Relaxed structures from a DFT study of Sb on B's site at the coherent twin boundary on (111) in BAs (F-43m); a rotation twin

They can include metastable forms, forms that only their symmetry keeps from distorting, and reference structures, such as a clean host or a free molecule. Many lattices were held, and may come from another functional. Learned potentials proposed many of the starting structures, and made any amorphous part.

A periodic cell with the fault and a point defect at one site (144 As, 143 B and 1 Sb atoms), relaxed in r2SCAN:
288
Lattice="10.1538 -5.8623 0 0 11.7246 0 0 0 33.2042" pbc="T T T"
As 8.423 -2.907 1.993
As 6.768 0.007 2.043
As 10.15 -0.005 2.042
As 8.469 2.931 2.044
As 5.114 2.952 1.999
As 3.391 5.857 2.043
As 6.773 5.868 2.044
As 1.694 8.747 1.993
As 5.071 8.792 2.042
As 0.002 0.001 2.054
As 3.388 -0.001 2.052
As 1.694 2.934 2.051
B 10.103 -3.875 2.666
B 5.081 -0.979 2.742
B 8.453 -0.969 2.733
B 10.153 1.942 2.733
B 3.433 1.981 2.676
B 6.78 1.959 2.733
B 1.693 4.889 2.742
B 5.087 4.891 2.733
B 8.462 4.885 2.743
B 3.388 7.804 2.733
B 6.759 7.82 2.733
B 1.696 10.686 2.665
As 9.726 -3.647 4.664
As 3.749 2.164 4.694
As 1.704 10.242 4.662
As 5.08 -0.977 4.819
As 8.419 -0.929 4.817
As 10.133 1.897 4.817
As 6.821 1.967 4.816
As 1.694 4.888 4.819
As 5.115 4.923 4.816
As 8.466 4.887 4.82
As 3.405 7.755 4.817
As 6.71 7.826 4.817
Sb 1.651 0.951 5.378
B 6.762 -1.95 5.512
B 10.106 -1.858 5.52
B 5.169 0.975 5.519
B 8.453 0.979 5.518
B 10.104 3.822 5.518
B 6.779 3.913 5.511
B 3.429 3.989 5.519
B 1.693 6.83 5.512
B 5.075 6.83 5.518
B 8.363 6.84 5.518
B 3.444 9.68 5.52
As 8.452 -4.881 7.591
As 6.763 -1.952 7.588
As 10.144 -1.946 7.592
As 5.087 0.981 7.592
As 8.459 0.977 7.589
As 3.393 3.914 7.592
As 6.773 3.91 7.588
As 1.691 6.833 7.588
As 5.076 6.837 7.589
As -0.001 9.76 7.591
As 3.387 9.757 7.592
As 1.694 0.978 7.89
B 8.456 -2.929 8.285
B 3.423 -0.024 8.329
B 6.772 0 8.288
B 10.149 0.004 8.288
B 5.081 2.933 8.286
B 8.46 2.927 8.287
B 1.691 2.976 8.329
B 10.116 5.84 8.331
B 3.386 5.864 8.288
B 6.765 5.862 8.287
B 1.692 8.787 8.285
B 5.078 8.786 8.288
As 8.461 -2.932 10.382
As 3.406 -0.015 10.417
As 6.772 -0.003 10.382
As 10.151 0.004 10.382
As 5.074 2.93 10.382
As 8.456 2.927 10.381
As 1.69 2.958 10.417
As 10.129 5.848 10.417
As 3.384 5.865 10.382
As 6.763 5.86 10.381
As 1.691 8.793 10.382
As 5.079 8.788 10.382
B 6.769 -1.956 11.078
B 10.144 -1.944 11.09
B 1.69 0.976 11.077
B 5.088 0.978 11.09
B 8.46 0.976 11.078
B 3.391 3.917 11.09
B 6.766 3.906 11.078
B 10.148 3.895 11.09
B 1.69 6.84 11.078
B 5.075 6.838 11.078
B 8.447 6.84 11.09
B 3.388 9.757 11.09
As 6.768 -1.955 13.148
As 1.691 0.977 13.149
As 8.46 0.976 13.147
As 6.768 3.908 13.147
As 1.691 6.839 13.147
As 5.076 6.839 13.147
As 10.148 -1.951 13.154
As 5.081 0.979 13.154
As 3.388 3.911 13.154
As 10.152 3.902 13.154
As 8.455 6.841 13.154
As 3.384 9.764 13.154
B 10.151 -3.908 13.837
B 5.076 -0.978 13.837
B 8.457 -0.976 13.84
B 3.385 1.955 13.837
B 6.771 1.955 13.84
B 10.153 1.95 13.84
B 1.691 4.885 13.837
B 5.079 4.886 13.84
B 8.46 4.884 13.837
B 3.383 7.812 13.84
B 6.765 7.817 13.84
B 1.691 10.745 13.837
As 6.767 -3.907 15.909
As 10.153 -3.908 15.907
As 1.692 -0.978 15.907
As 5.076 -0.977 15.908
As 8.459 -0.976 15.909
As 3.385 1.954 15.907
As 6.77 1.955 15.909
As 1.692 4.885 15.908
As 5.078 4.886 15.909
As 8.461 4.885 15.907
As -0.001 7.814 15.909
As 3.384 7.814 15.909
B 5.075 -2.931 16.597
B 8.46 -2.931 16.596
B -0.001 0 16.595
B 3.384 0 16.595
B 6.768 0 16.597
B 10.153 -0.001 16.597
B 1.692 2.931 16.595
B 5.077 2.931 16.596
B 8.462 2.931 16.597
B 3.384 5.861 16.597
B 6.769 5.863 16.597
B 1.692 8.793 16.596
As 5.076 -2.931 18.667
As 8.461 -2.931 18.666
As 0 0 18.665
As 3.384 0 18.665
As 6.768 0 18.667
As 1.692 2.931 18.665
As 5.077 2.931 18.666
As 8.462 2.932 18.666
As 0 5.862 18.667
As 3.384 5.862 18.667
As 6.769 5.863 18.667
As 1.692 8.794 18.666
B 8.461 -4.885 19.355
B 3.384 -1.954 19.355
B 6.769 -1.954 19.355
B 1.692 0.977 19.354
B 5.076 0.977 19.355
B 8.461 0.977 19.355
B 0 3.908 19.355
B 3.384 3.908 19.355
B 6.769 3.908 19.355
B 1.692 6.839 19.355
B 5.076 6.84 19.355
B 0 9.771 19.355
As 8.462 -4.885 21.424
As 3.385 -1.953 21.424
As 6.769 -1.954 21.424
As 1.693 0.978 21.424
As 5.077 0.978 21.424
As 8.462 0.978 21.424
As 0.001 3.908 21.424
As 3.385 3.909 21.424
As 6.77 3.909 21.424
As 1.693 6.84 21.424
As 5.077 6.84 21.424
As 0.001 9.771 21.424
B 6.77 -3.908 22.112
B 1.693 -0.977 22.113
B 5.077 -0.977 22.113
B 8.462 -0.977 22.112
B 0 1.955 22.113
B 3.385 1.955 22.113
B 6.769 1.955 22.113
B 1.693 4.886 22.113
B 5.077 4.885 22.112
B 8.462 4.886 22.113
B 0.001 7.817 22.112
B 3.385 7.817 22.112
As 6.771 -3.907 24.181
As 1.694 -0.977 24.181
As 5.078 -0.976 24.181
As 8.463 -0.977 24.181
As 0.001 1.955 24.181
As 3.386 1.955 24.18
As 6.771 1.955 24.181
As 1.694 4.886 24.181
As 5.079 4.886 24.181
As 8.463 4.886 24.181
As 0.002 7.817 24.181
As 3.386 7.817 24.181
B 5.078 -2.931 24.87
B 8.463 -2.931 24.871
B 0.002 0.001 24.87
B 3.385 0.001 24.87
B 6.771 0.001 24.87
B 1.694 2.931 24.87
B 5.078 2.932 24.871
B 8.463 2.932 24.87
B 0.001 5.863 24.87
B 3.386 5.863 24.87
B 6.771 5.863 24.87
B 1.694 8.794 24.871
As 5.078 -2.93 26.961
As 8.463 -2.931 26.963
As 0.003 0.001 26.961
As 3.385 0.001 26.96
As 6.771 0.001 26.961
As 1.694 2.93 26.96
As 5.079 2.932 26.963
As 8.463 2.932 26.961
As 0.002 5.863 26.961
As 3.387 5.863 26.961
As 6.771 5.863 26.961
As 1.694 8.794 26.963
B 6.771 -3.908 27.656
B 1.694 -0.976 27.657
B 5.077 -0.975 27.651
B 8.463 -0.976 27.656
B 0.002 1.954 27.657
B 3.386 1.955 27.656
B 6.772 1.955 27.656
B 1.694 4.884 27.651
B 5.079 4.886 27.656
B 8.465 4.887 27.652
B 0.002 7.817 27.656
B 3.387 7.817 27.656
As 6.77 -3.907 29.723
As 1.694 -0.976 29.724
As 5.075 -0.974 29.715
As 8.462 -0.976 29.723
As 0.003 1.954 29.724
As 3.386 1.954 29.724
As 6.772 1.955 29.723
As 1.694 4.881 29.715
As 5.08 4.886 29.723
As 8.466 4.887 29.716
As 0.002 7.816 29.723
As 3.386 7.816 29.723
B 8.464 -4.885 30.411
B 3.387 -1.952 30.41
B 6.764 -1.949 30.402
B 1.695 0.978 30.416
B 5.078 0.977 30.41
B 8.463 0.978 30.413
B 0.003 3.908 30.41
B 3.386 3.908 30.41
B 6.778 3.913 30.404
B 1.694 6.831 30.402
B 5.079 6.84 30.413
B 0.002 9.772 30.411
As 8.462 -4.883 32.481
As 6.757 -1.946 32.466
As 1.694 0.977 32.492
As 5.08 0.979 32.48
As 8.464 0.978 32.486
As -0.001 3.909 32.48
As 3.388 3.909 32.48
As 6.783 3.916 32.469
As 1.694 6.824 32.465
As 5.079 6.84 32.486
As 0.003 9.769 32.481
As 3.385 9.769 32.48
B 8.442 -2.918 33.139
B 5.097 2.942 33.144
B 1.695 8.769 33.138
B 5.075 -2.929 33.172
B 0.002 0.001 33.181
B 3.387 0 33.179
B 6.768 0.003 33.172
B 1.694 2.932 33.179
B 8.467 2.933 33.174
B 0.002 5.859 33.172
B 3.387 5.859 33.172
B 6.774 5.865 33.174

A periodic cell with the fault and a point defect at one site (144 As, 143 B and 1 Sb atoms), relaxed in r2SCAN:
288
Lattice="10.1538 -5.8623 0 0 11.7246 0 0 0 33.2042" pbc="T T T"
As 5.073 -2.929 2.042
As 8.434 -2.913 2.002
As 3.386 -0.002 2.043
As 6.772 0.006 2.038
As 1.693 2.931 2.044
As 8.475 2.928 2.034
As 5.127 2.958 1.968
As 0.001 5.856 2.042
As 3.392 5.859 2.038
As 6.774 5.873 2.035
As 10.148 5.858 2.044
As 1.696 8.758 2.001
B 3.434 1.981 2.631
B 6.764 -3.9 2.732
B 10.111 -3.888 2.68
B 5.079 -0.975 2.738
B 8.458 -0.973 2.732
B 6.791 1.957 2.725
B 1.696 4.884 2.738
B 5.091 4.9 2.724
B 8.458 4.882 2.736
B 0.005 7.806 2.732
B 3.388 7.808 2.732
B 1.689 10.697 2.68
As 4.066 2.346 4.534
As 9.855 -3.77 4.716
As 1.664 10.417 4.715
As 5.069 -0.978 4.816
As 8.431 -0.945 4.813
As 10.153 1.903 4.817
As 6.849 1.958 4.815
As 1.689 4.876 4.816
As 8.458 4.881 4.815
As 5.122 4.952 4.815
As 3.398 7.773 4.814
As 6.726 7.839 4.816
Sb 1.892 1.091 5.406
B 6.761 -1.945 5.511
B 10.107 -1.903 5.511
B 5.187 0.962 5.519
B 8.493 0.967 5.516
B 10.104 3.835 5.519
B 6.78 3.914 5.514
B 3.428 4.008 5.519
B 1.697 6.825 5.511
B 8.374 6.83 5.519
B 5.085 6.871 5.516
B 3.406 9.702 5.51
As 6.756 -1.956 7.588
As 10.138 -1.962 7.593
As 5.069 0.973 7.588
As 8.457 0.967 7.587
As 3.379 3.901 7.588
As 6.766 3.905 7.588
As 10.141 3.887 7.597
As 1.686 6.827 7.588
As 5.068 6.839 7.588
As 8.438 6.837 7.598
As 3.371 9.758 7.592
As 1.653 0.953 7.899
B 8.446 -2.935 8.288
B 3.4 -0.026 8.342
B 6.761 -0.004 8.286
B 10.145 -0.007 8.288
B 5.072 2.927 8.282
B 8.45 2.917 8.289
B 1.679 2.956 8.342
B 10.091 5.824 8.347
B 3.378 5.854 8.286
B 6.752 5.857 8.289
B 1.682 8.78 8.288
B 5.067 8.787 8.288
As 8.453 -2.938 10.385
As 3.396 -0.019 10.424
As 6.765 -0.007 10.381
As 10.146 -0.004 10.383
As 1.683 2.949 10.424
As 5.068 2.924 10.38
As 8.45 2.92 10.384
As 10.116 5.839 10.43
As 3.378 5.86 10.381
As 6.755 5.856 10.384
As 1.683 8.787 10.385
As 5.071 8.787 10.383
B 6.762 -1.96 11.079
B 10.137 -1.952 11.094
B 1.681 0.969 11.087
B 5.081 0.973 11.091
B 8.453 0.969 11.079
B 3.385 3.912 11.091
B 6.759 3.901 11.078
B 10.14 3.886 11.097
B 1.685 6.833 11.079
B 5.068 6.834 11.079
B 8.437 6.836 11.097
B 3.379 9.753 11.093
As 6.762 -1.959 13.149
As 8.455 0.971 13.149
As 6.763 3.903 13.147
As 1.686 6.833 13.148
As 5.07 6.834 13.148
As 10.143 -1.956 13.157
As 1.684 0.971 13.156
As 5.076 0.974 13.154
As 3.383 3.907 13.155
As 10.147 3.895 13.159
As 8.448 6.837 13.159
As 3.379 9.759 13.156
B 10.145 -3.912 13.841
B 5.071 -0.982 13.838
B 8.452 -0.981 13.842
B 10.147 1.943 13.843
B 3.38 1.95 13.839
B 6.766 1.95 13.841
B 1.686 4.88 13.839
B 5.074 4.882 13.841
B 8.454 4.879 13.839
B 3.378 7.807 13.841
B 6.759 7.814 13.843
B 1.686 10.739 13.841
As 10.148 -3.912 15.91
As 5.072 -0.981 15.908
As 8.455 -0.981 15.91
As 3.38 1.95 15.908
As 10.149 1.947 15.91
As 6.766 1.951 15.909
As 1.688 4.881 15.908
As 5.074 4.882 15.909
As 8.456 4.88 15.909
As 3.38 7.81 15.91
As 6.762 7.813 15.911
As 1.687 10.742 15.909
B 8.455 -2.935 16.597
B 3.379 -0.004 16.596
B 6.763 -0.004 16.597
B 10.149 -0.006 16.598
B 1.687 2.927 16.596
B 5.073 2.927 16.596
B 8.457 2.926 16.598
B 3.38 5.857 16.597
B 6.765 5.859 16.598
B 10.149 5.858 16.596
B 1.687 8.787 16.597
B 5.071 8.79 16.598
As 8.458 -2.934 18.666
As 3.381 -0.003 18.665
As 6.765 -0.003 18.666
As 10.15 -0.004 18.667
As 1.689 2.928 18.665
As 5.073 2.928 18.666
As 8.458 2.928 18.666
As 3.381 5.859 18.666
As 6.766 5.859 18.666
As 10.15 5.859 18.665
As 1.689 8.79 18.666
As 5.073 8.791 18.666
B 6.765 -1.957 19.354
B 10.15 -1.958 19.354
B 1.689 0.974 19.353
B 5.073 0.974 19.354
B 8.458 0.974 19.354
B 3.381 3.905 19.354
B 6.766 3.905 19.354
B 10.15 3.905 19.354
B 1.689 6.836 19.354
B 5.073 6.836 19.354
B 8.458 6.836 19.354
B 3.381 9.767 19.354
As 6.767 -1.957 21.423
As 10.152 -1.957 21.423
As 1.69 0.974 21.422
As 5.074 0.974 21.423
As 8.459 0.974 21.423
As 3.382 3.905 21.423
As 6.767 3.905 21.423
As 10.151 3.905 21.423
As 1.69 6.836 21.423
As 5.074 6.837 21.423
As 8.459 6.837 21.423
As 3.382 9.768 21.422
B 10.151 -3.911 22.11
B 5.074 -0.98 22.111
B 8.459 -0.98 22.111
B 3.382 1.951 22.111
B 6.767 1.951 22.111
B 10.152 1.951 22.111
B 1.69 4.883 22.111
B 5.075 4.882 22.111
B 8.459 4.883 22.11
B 3.382 7.814 22.111
B 6.767 7.814 22.111
B 1.69 10.745 22.11
As 5.076 -0.98 24.178
As 8.461 -0.98 24.178
As -0.001 1.952 24.177
As 3.384 1.952 24.178
As 6.768 1.952 24.179
As 1.691 4.883 24.178
As 5.076 4.882 24.179
As 8.461 4.883 24.178
As -0.001 7.814 24.178
As 3.383 7.814 24.178
As 6.768 7.814 24.178
As 1.692 10.745 24.177
B 8.461 -2.934 24.868
B 3.383 -0.002 24.867
B 6.768 -0.003 24.867
B 10.153 -0.002 24.867
B 1.691 2.928 24.867
B 5.076 2.928 24.869
B 8.461 2.928 24.867
B 3.384 5.86 24.867
B 6.768 5.86 24.867
B 1.691 8.791 24.868
B 5.076 8.79 24.867
B 0 11.723 24.866
As 8.462 -2.933 26.959
As 0.003 0 26.955
As 3.385 -0.001 26.957
As 6.77 -0.002 26.958
As 1.693 2.929 26.957
As 5.077 2.929 26.96
As 8.463 2.93 26.957
As 0 5.861 26.958
As 3.385 5.861 26.958
As 6.77 5.861 26.957
As 1.693 8.792 26.959
As 5.077 8.791 26.957
B 5.077 -0.979 27.648
B 1.693 4.883 27.648
B 8.467 4.886 27.645
B 6.77 -3.91 27.652
B 1.694 -0.977 27.652
B 8.462 -0.978 27.652
B 0.002 1.953 27.652
B 3.385 1.952 27.653
B 6.771 1.952 27.652
B 5.078 4.885 27.652
B 0.001 7.815 27.652
B 3.386 7.815 27.652
As 6.771 -3.908 29.718
As 1.696 -0.977 29.719
As 5.077 -0.977 29.712
As 8.463 -0.977 29.718
As 0.003 1.954 29.719
As 3.386 1.953 29.72
As 6.773 1.955 29.718
As 1.694 4.883 29.712
As 5.08 4.886 29.718
As 8.47 4.889 29.707
As 0.002 7.815 29.719
As 3.387 7.815 29.719
B 8.466 -4.885 30.404
B 3.388 -1.955 30.405
B 6.766 -1.952 30.4
B 1.695 0.977 30.411
B 5.079 0.974 30.405
B 8.464 0.977 30.409
B 0.002 3.909 30.405
B 3.385 3.909 30.405
B 6.784 3.915 30.391
B 1.694 6.833 30.4
B 5.08 6.839 30.409
B 0.004 9.772 30.404
As 8.465 -4.881 32.474
As 3.389 -1.956 32.475
As 6.762 -1.948 32.467
As 1.696 0.978 32.486
As 5.083 0.981 32.473
As 8.465 0.978 32.481
As 0.002 3.91 32.475
As 3.393 3.909 32.473
As 6.792 3.92 32.451
As 1.696 6.828 32.467
As 5.08 6.84 32.481
As 0.007 9.77 32.474
B 8.451 -2.921 33.144
B 5.112 2.95 33.114
B 1.697 8.776 33.144
B 5.078 -2.93 33.17
B 0.003 0 33.172
B 3.389 -0.001 33.172
B 6.77 0.002 33.168
B 1.695 2.933 33.172
B 8.471 2.935 33.164
B 0.003 5.86 33.17
B 3.388 5.86 33.168
B 6.778 5.867 33.164

A periodic cell with the fault and a point defect at one site (144 As, 143 B and 1 Sb atoms), relaxed in r2SCAN:
288
Lattice="10.1538 -5.8623 0 0 11.7246 0 0 0 33.2042" pbc="T T T"
As 8.413 -2.903 1.966
As 0.002 -0.001 2.044
As 3.392 -0.004 2.043
As 6.766 0.012 2.033
As 10.148 -0.003 2.037
As 1.694 2.931 2.043
As 8.467 2.934 2.04
As 5.106 2.95 2.001
As 3.385 5.856 2.04
As 6.769 5.869 2.038
As 1.691 8.757 2
As 5.065 8.791 2.033
B 10.105 -3.879 2.631
B 5.082 -0.98 2.735
B 8.449 -0.962 2.723
B 10.152 1.946 2.731
B 3.43 1.975 2.68
B 6.776 1.962 2.73
B 1.69 4.885 2.736
B 5.083 4.89 2.73
B 8.462 4.887 2.737
B 3.381 7.806 2.73
B 6.75 7.82 2.723
B 1.698 10.696 2.679
As 9.482 -3.519 4.538
As 3.686 2.095 4.716
As 1.725 10.406 4.712
As 5.082 -0.981 4.815
As 8.417 -0.912 4.813
As 10.14 1.91 4.813
As 6.813 1.976 4.813
As 1.698 4.876 4.814
As 5.108 4.917 4.812
As 8.473 4.884 4.815
As 3.388 7.763 4.814
As 6.69 7.821 4.813
Sb 1.498 1.08 5.399
B 6.76 -1.949 5.512
B 10.112 -1.854 5.517
B 5.167 0.968 5.518
B 8.452 1.006 5.514
B 10.133 3.839 5.509
B 6.78 3.917 5.508
B 3.433 3.961 5.509
B 1.689 6.824 5.508
B 5.047 6.829 5.515
B 8.353 6.826 5.516
B 3.439 9.693 5.517
As 8.468 -4.888 7.586
As 6.771 -1.957 7.585
As 5.099 0.975 7.594
As 8.47 0.977 7.585
As 0.004 3.902 7.586
As 3.4 3.902 7.59
As 6.782 3.907 7.585
As 1.698 6.827 7.585
As 5.08 6.83 7.585
As 3.397 9.75 7.594
As 0.013 9.759 7.59
As 1.728 0.955 7.893
B 8.466 -2.935 8.28
B 3.445 -0.036 8.342
B 6.785 -0.004 8.286
B 5.092 2.928 8.286
B 8.471 2.926 8.285
B 1.705 2.957 8.338
B 10.137 5.837 8.339
B 0.005 5.856 8.284
B 3.393 5.855 8.286
B 6.777 5.859 8.284
B 1.702 8.78 8.286
B 5.087 8.78 8.286
As 8.47 -2.937 10.379
As 3.421 -0.023 10.425
As 6.783 -0.006 10.381
As 1.7 2.949 10.42
As 5.085 2.925 10.383
As 8.467 2.925 10.38
As 10.141 5.844 10.421
As 0.006 5.861 10.379
As 3.392 5.859 10.381
As 6.772 5.856 10.379
As 1.701 8.787 10.383
As 5.088 8.783 10.381
B 6.778 -1.961 11.076
B 10.153 -1.95 11.089
B 1.702 0.97 11.083
B 5.1 0.974 11.094
B 8.47 0.972 11.077
B 3.4 3.911 11.091
B 6.776 3.903 11.077
B 1.699 6.834 11.077
B 5.084 6.832 11.077
B 8.456 6.836 11.089
B 3.398 9.749 11.094
B 0.004 9.753 11.091
As 6.776 -1.959 13.145
As 8.468 0.973 13.146
As 6.776 3.904 13.146
As 1.698 6.834 13.146
As 5.083 6.834 13.146
As 1.7 0.971 13.152
As 5.09 0.975 13.156
As 0.002 3.907 13.152
As 3.395 3.907 13.154
As 8.463 6.837 13.152
As 0.006 9.76 13.154
As 3.392 9.758 13.156
B 5.084 -0.983 13.837
B 8.465 -0.98 13.838
B 0.004 1.95 13.836
B 3.394 1.95 13.838
B 6.779 1.952 13.84
B 1.698 4.881 13.836
B 5.086 4.882 13.839
B 8.467 4.88 13.836
B 0.006 7.808 13.839
B 3.391 7.807 13.84
B 6.772 7.813 13.838
B 1.699 10.74 13.838
As 6.773 -3.911 15.907
As 5.083 -0.981 15.906
As 8.465 -0.98 15.907
As 0.005 1.95 15.905
As 3.391 1.951 15.906
As 6.777 1.951 15.908
As 1.697 4.882 15.906
As 5.084 4.882 15.907
As 8.467 4.881 15.906
As 0.005 7.811 15.907
As 3.39 7.81 15.908
As 1.698 10.743 15.906
B 8.466 -2.935 16.593
B 0.005 -0.004 16.593
B 3.39 -0.004 16.594
B 6.774 -0.003 16.595
B 1.697 2.928 16.594
B 5.083 2.928 16.595
B 8.468 2.928 16.596
B 0.005 5.858 16.595
B 3.39 5.857 16.596
B 6.775 5.859 16.595
B 1.697 8.789 16.595
B 5.081 8.79 16.595
As 5.081 -2.934 18.664
As 8.465 -2.934 18.663
As 0.004 -0.003 18.663
As 3.389 -0.003 18.663
As 6.773 -0.003 18.664
As 1.696 2.928 18.663
As 5.081 2.929 18.664
As 8.466 2.929 18.664
As 0.004 5.859 18.664
As 3.389 5.859 18.664
As 6.774 5.86 18.664
As 1.696 8.791 18.664
B 8.465 -4.888 19.352
B 3.388 -1.957 19.352
B 6.773 -1.957 19.352
B 1.696 0.974 19.351
B 5.08 0.974 19.352
B 8.465 0.974 19.352
B 0.004 3.905 19.352
B 3.388 3.905 19.352
B 6.773 3.906 19.352
B 1.696 6.836 19.352
B 5.081 6.837 19.352
B 0.004 9.768 19.352
As 8.465 -4.887 21.42
As 3.388 -1.956 21.421
As 6.773 -1.956 21.421
As 1.696 0.975 21.42
As 5.08 0.975 21.421
As 8.465 0.975 21.421
As 0.004 3.906 21.421
As 3.388 3.906 21.421
As 6.773 3.906 21.42
As 1.696 6.837 21.421
As 5.08 6.838 21.421
As 0.003 9.768 21.421
B 6.772 -3.91 22.109
B 1.695 -0.979 22.108
B 5.08 -0.979 22.109
B 8.465 -0.979 22.109
B 0.003 1.952 22.108
B 3.388 1.953 22.108
B 6.772 1.952 22.109
B 1.695 4.883 22.109
B 5.08 4.883 22.109
B 8.464 4.883 22.109
B 0.003 7.814 22.109
B 3.388 7.815 22.109
As 6.772 -3.909 24.177
As 1.695 -0.978 24.176
As 5.079 -0.978 24.177
As 8.464 -0.978 24.177
As 0.002 1.953 24.176
As 3.387 1.953 24.176
As 6.772 1.953 24.176
As 1.695 4.884 24.176
As 5.08 4.884 24.176
As 8.464 4.884 24.176
As 0.003 7.815 24.176
As 3.387 7.815 24.176
B 5.079 -2.932 24.866
B 8.464 -2.932 24.867
B 0.003 -0.001 24.865
B 3.386 0 24.864
B 6.772 -0.001 24.866
B 1.694 2.93 24.865
B 5.079 2.93 24.867
B 8.464 2.93 24.865
B 0.002 5.861 24.866
B 3.387 5.861 24.866
B 6.771 5.861 24.866
B 1.695 8.793 24.867
As 5.077 -2.931 26.956
As 8.463 -2.931 26.958
As 0.001 0.001 26.955
As 3.383 0.001 26.953
As 6.77 0 26.956
As 1.693 2.931 26.955
As 5.078 2.931 26.958
As 8.463 2.931 26.956
As 0.001 5.863 26.956
As 3.386 5.862 26.956
As 6.77 5.862 26.956
As 1.693 8.794 26.958
B 5.074 -0.974 27.644
B 1.694 4.885 27.647
B 8.464 4.886 27.647
B 6.77 -3.908 27.651
B 1.693 -0.976 27.651
B 8.463 -0.976 27.651
B 0.002 1.954 27.652
B 3.385 1.955 27.651
B 6.771 1.954 27.651
B 5.078 4.886 27.651
B 0.001 7.817 27.651
B 3.386 7.817 27.651
As 6.768 -3.907 29.717
As 1.691 -0.975 29.718
As 5.07 -0.972 29.706
As 8.46 -0.975 29.717
As 0.001 1.955 29.719
As 3.383 1.955 29.718
As 6.77 1.955 29.717
As 1.693 4.884 29.71
As 5.078 4.887 29.717
As 8.464 4.887 29.711
As 0 7.816 29.717
As 3.384 7.816 29.717
B 3.383 -1.952 30.403
B 6.757 -1.946 30.39
B 1.693 0.978 30.411
B 5.075 0.979 30.403
B 8.462 0.978 30.408
B 0.003 3.91 30.404
B 3.385 3.91 30.404
B 6.775 3.912 30.399
B 1.693 6.834 30.399
B 5.077 6.84 30.408
B 8.462 6.838 30.404
B 0 9.771 30.404
As 6.749 -1.942 32.45
As 8.458 -4.88 32.472
As 10.148 -1.953 32.472
As 1.691 0.979 32.485
As 5.076 0.981 32.473
As 8.461 0.978 32.48
As 3.385 3.911 32.474
As 6.779 3.916 32.466
As 10.152 3.908 32.475
As 1.691 6.828 32.465
As 5.076 6.841 32.48
As 3.381 9.77 32.473
B 8.43 -2.912 33.113
B 5.091 2.942 33.143
B 1.69 8.777 33.142
B 10.153 -5.863 33.173
B 5.07 -2.927 33.163
B 3.385 0.001 33.171
B 6.763 0.005 33.163
B 1.693 2.934 33.172
B 8.463 2.933 33.169
B -0.001 5.86 33.167
B 3.384 5.861 33.169
B 6.771 5.865 33.168
